r²SCAN-L run on Ti2Pd5 (space group C2/c), (001) surface, 10.6 Å film finished: work function = 4.03 eV
HSE06 run on Zr3Ti2Zn (space group P4/mmm), (110) surface, 8.6 Å film finished: computed band gap = 0.00 eV
LDA run on Pt2SnSb3 (space group Pm, No. 6), Vac(Sb)^{0} defect (site 3 of 3), 24-atom cell, chemical potentials of the pure elements (remark: doubtful: it includes the strain energy of another functional's geometry) finished: formation energy = 3.43 eV
LAK run on SnSSe (space group I212121, No. 24), As(Se) defect, 25% As doping finished: net spin moment of the cell = 1 μB, largest spin moment on one atom = 0.410 μB
r2SCAN run on KNaAg2I4 (space group I222, No. 23) finished: lattice constant a = 7.987 Å, lattice constant b = 8.511 Å, lattice constant c = 9.013 Å, density = 4.258 g/cm³, mean distance to the nearest neighbour = 2.846 Å, mean distance from Na to its 4 nearest neighbours = 3.071 Å
PBEsol run on Pt6Te7I (space group Cm), close pair (remark: doubtful: the reference from which the result counts may be unsound) finished: interaction energy of the pair (negative for attraction) = -0.032 eV
r2SCAN run on Ta4Pd(010) slab (space group Fmmm, No. 69), 9.0 Å thick film finished: work function = 4.67 eV
HSE06 run on SnHgS2(11-20) slab (space group R-3m, No. 166), 3.6 Å thick film finished: electron affinity = 3.23 eV